Within r2SCANh, F2O3WZn (C2/m) is found to have a ΔH_f of -2.39 eV atom⁻¹.

Within r²SCAN, Al5Au3Y2 (Ibam) is found to have a ΔH_f of -0.73 eV atom⁻¹.

Y3Al3Cr2O12 (Ia-3d) was studied in r2SCAN+U, where its ΔH_f equals -3.41 eV atom⁻¹.

Within r²SCAN, HfO5PbSi (P-1) is found to have a ΔH_f of -2.88 eV atom⁻¹.

AsSc2Se (P4/mmm) was studied in r²SCAN, where its ΔH_f equals -1.75 eV atom⁻¹.

Within r²SCAN, Ag3HgVO4 (R3m) is found to have a ΔH_f of -1.14 eV atom⁻¹.

GeNbSi3Ta (P4mm) was studied in PBEsol, where its ΔH_f equals -0.47 eV atom⁻¹.

Pd2Te3 (P63/mmc) was studied in rev-vdW-DF2, where its ΔH_f equals -0.33 eV atom⁻¹.

Ti3Cu (Pm-3n) was studied in r²SCAN, where its ΔH_f equals -0.05 eV atom⁻¹.

Bi3LiS5 (C2/m) was studied in r2SCAN+rVV10, where its ΔH_f equals -0.64 eV atom⁻¹.

Within r²SCAN, Cl24Ge4PdRb6 (C2/m) is found to have a ΔH_f of -1.46 eV atom⁻¹.

Within r²SCAN, AuS2Sb (C2/c) is found to have a ΔH_f of -0.21 eV atom⁻¹.

F3O3Sb2 (R32) was studied in r2SCAN+rVV10, where its ΔH_f equals -1.74 eV atom⁻¹.

B3BeCMg2N (P3m1) was studied in r²SCAN, where its ΔH_f equals -0.38 eV atom⁻¹.

Ge2InTe4 (R-3m) was studied in rev-vdW-DF2, where its ΔH_f equals -0.14 eV atom⁻¹.

HSeY (P-6m2) was studied in r²SCAN, where its ΔH_f equals -1.66 eV atom⁻¹.

C10Cs6K4Pd3Pt2 (Cm) was studied in r²SCAN, where its ΔH_f equals -0.09 eV atom⁻¹.

Within r2SCANh, MgGa(CN2)2(OH) (P1) is found to have a ΔH_f of -0.65 eV atom⁻¹.

Be2MgS3 (Imm2) was studied in HSE06, where its ΔH_f equals -1.27 eV atom⁻¹.

AgNa2Sb (Cmcm) was studied in r2SCAN+rVV10, where its ΔH_f equals -0.42 eV atom⁻¹.

AsNa2PrS2Se2 (P21) was studied in r2SCAN+rVV10, where its ΔH_f equals -1.32 eV atom⁻¹.

Within r²SCAN, As3Bi4Sn (R3m) is found to have a ΔH_f of 0.04 eV atom⁻¹.

Within r2SCAN+rVV10, I2SnSr3 (C2/c) is found to have a ΔH_f of -1.35 eV atom⁻¹.

Br4SbSc4Se (P2/c) was studied in r²SCAN, where its ΔH_f equals -1.66 eV atom⁻¹.